| Compound | Symmetry | Method | Result |
|---|---|---|---|
| Sn2Cd3MgO8 | #6 | r2SCAN+D3(BJ)-ATM | highest Γ-point phonon frequency of the simulation cell 632.6 cm-1; energy relative to the composition-weighted average of Cd2SnO4 and Mg2SnO4 in their Pbam forms 17.94 meV atom⁻¹ |
| CsK3Te2Cl8I4 | P-4m2 | SevenNet-l3i5 (machine-learned potential) | highest Γ-point phonon frequency of the simulation cell 247.4 cm-1 |
| ZrRb2Br5Cl | #107 | PBEsol | highest Γ-point phonon frequency of the simulation cell 302.5 cm-1; energy relative to the composition-weighted average of Rb2ZrBr6 and Rb2ZrCl6 in their Fm-3m forms 1.557 meV atom⁻¹ |
| GaAl3Ba2O8 | #143 | SevenNet-0+D3(BJ) (machine-learned potential) | highest Γ-point phonon frequency of the simulation cell 942.9 cm-1 |
| In2NbVO8 | I-4 | MACE-MPA-0 (machine-learned potential) | highest Γ-point phonon frequency of the simulation cell 789.0 cm-1 |
| Hf3TiN | Amm2 | PET-OMAD-S (machine-learned potential) | highest Γ-point phonon frequency of the simulation cell 532.0 cm-1 |
| GaAgCa2Se4 | #121 | PBEsol | highest Γ-point phonon frequency of the simulation cell 227.8 cm-1 |
| Pb2AcNaSe2S2 | #44 | SevenNet-l3i5 (machine-learned potential) | highest Γ-point phonon frequency of the simulation cell 199.6 cm-1; energy relative to the composition-weighted average of NaAcPb2S4 and NaAcPb2Se4 in their I-4m2 forms 5.212 meV atom⁻¹ |
| Pd2AgAuSb8 | I4/mmm | SevenNet-l3i5 (machine-learned potential) | highest Γ-point phonon frequency of the simulation cell 111.7 cm-1; energy relative to the composition-weighted average of PdAuSb4 and PdAgSb4 in their P4/mmm forms 2.379 meV atom⁻¹ |
| In3Y3SeS5 | #8 | PET-OMat-S (machine-learned potential) | highest Γ-point phonon frequency of the simulation cell 254.2 cm-1; isotropic Poisson ratio (VRH) 0.212; polycrystalline longitudinal elastic wave velocity vl 2.902 km/s; polycrystalline shear wave velocity 1.754 km/s; Debye temperature from elastic constants 192.0 K |
| Th2Pb2IBr11 | P1 | r2SCAN | highest Γ-point phonon frequency of the simulation cell 204.0 cm-1; energy relative to the composition-weighted average of ThPbI6 and ThPbBr6 in their P-31c forms 1.686 meV atom⁻¹ |
| PtTi4Zr | #65 | PET-OMat-S (machine-learned potential) | highest Γ-point phonon frequency of the simulation cell 258.2 cm-1; energy relative to the composition-weighted average of Ti5Pt and Zr5Pt in their Cmmm forms -3.839 meV atom⁻¹ |